Computed values

[r2SCAN] Cu₂TmTbO₂Se₂ (space group P4mm): electron effective mass in the ab plane = 0.23 mₑ, effective mass of electrons along the crystallographic c axis = 0.39 mₑ
[r2SCAN+rVV10] C₂₆H₁₈Br₂N₂Ni (space group P1̄): electron effective mass along a = 4.2 mₑ
[r2SCAN+U+rVV10] Co₂TlNaCl₈ (space group P1̄): electron effective mass along a direction 20° from [101] = 22 mₑ, electron effective mass along a direction 4° from [101̄] = 32 mₑ
[r2SCAN] CrKP₂O₅S₂ (space group C2): electron effective mass along a direction 2° from [101̄] = 0.62 mₑ, me* along b = 7.3 mₑ, electron effective mass along a direction 9° from [101] = 24 mₑ
[r2SCAN] SnGa₅Ac₃O₁₄ (space group P321): electron effective mass in the ab plane = 0.36 mₑ, effective mass of electrons along the crystallographic c axis = 0.35 mₑ
[r2SCAN+U+rVV10] MnGe5Cl12 (space group C2/m): me* along b = 0.40 mₑ, electron effective mass along a = 0.40 mₑ
[r2SCAN] ZnSrOS (space group P6₃mc): electron effective mass in the ab plane = 0.23 mₑ, effective mass of electrons along the crystallographic c axis = 0.51 mₑ
[r2SCAN] Ra2SrV2O8 (space group R3m): electron effective mass in the ab plane = 3.1 mₑ, effective mass of electrons along the crystallographic c axis = 2.9 mₑ
[r2SCAN] MgCuP (space group Pnma): electron effective mass along a = 0.27 mₑ, me* along b = 0.40 mₑ, effective mass of electrons along the crystallographic c axis = 0.41 mₑ
[r2SCAN+U] MgMn₂Fe₂P₄O₁₆ (space group Pm): me* along b = 1.1 mₑ, electron effective mass along a = 6.7 mₑ
[r2SCAN+U] MnLiNa₂F₆ (space group P2₁/c): electron effective mass in a direction tilted 8 degrees from the c axis = 19 mₑ, me* along b = 32 mₑ
[r2SCAN+U] Li2AlCrO4 (space group P2/m): me* along b = 1.8 mₑ, electron m* at 4° relative to the a axis = 4.4 mₑ
[r2SCAN+rVV10] HgNdCsSe₃ (space group Cmcm): effective mass of electrons along the crystallographic c axis = 0.25 mₑ, electron effective mass along a = 0.25 mₑ, me* along b = 0.44 mₑ
[r2SCAN] Rb₂MgSe₂O₆ (space group R3̄m): electron effective mass in the ab plane = 1.8 mₑ, effective mass of electrons along the crystallographic c axis = 16 mₑ
[r2SCAN] Al₃NaCs₂F₁₂ (space group R3̄m): electron effective mass in the ab plane = 0.50 mₑ, effective mass of electrons along the crystallographic c axis = 0.51 mₑ
[r2SCAN+rVV10] PuTlRbCl₆ (space group P3̄1c): effective mass of electrons along the crystallographic c axis = 46 mₑ
[r2SCAN] NbCs₂OF₅ (space group I4mm): electron effective mass in the ab plane = 20 mₑ
[r2SCAN+rVV10] C₉H₁₉ClN₂O₂S₂Si (space group Pc): electron m* at 15° relative to the a axis = 16 mₑ, me* along b = 18 mₑ
[r2SCAN] CuY₃Se₆ (space group P2₁/m): me* along b = 0.051 mₑ, electron effective mass along a direction 4° from [101] = 3.7 mₑ, electron effective mass along a direction 9° from [101̄] = 5.7 mₑ
[r2SCAN] AlCdNaF₆ (space group Pnma): me* along b = 0.57 mₑ, electron effective mass along a = 0.73 mₑ, effective mass of electrons along the crystallographic c axis = 0.85 mₑ
[r2SCAN+U] Mn₂NiLi₅O₈ (space group C2/m): me* along b = 2.0 mₑ, electron effective mass in a direction tilted 9 degrees from the c axis = 2.1 mₑ, mn* at 9° to the bc-plane normal = 8.7 mₑ
[r2SCAN] Na2YReN4 (space group I212121): electron effective mass along a = 0.57 mₑ, effective mass of electrons along the crystallographic c axis = 0.75 mₑ, me* along b = 2.3 mₑ
[r2SCAN] UY₃Li₄Se₈ (space group R3̄m): electron effective mass in the ab plane = 0.46 mₑ, effective mass of electrons along the crystallographic c axis = 0.62 mₑ
[r2SCAN+rVV10] C21H16ClNO (space group P-1): electron effective mass along a direction 14° from [011̄] = 3.8 mₑ, electron effective mass along a direction 29° from [11̄1̄] = 10 mₑ, electron effective mass along a direction 7° from [111] = 16 mₑ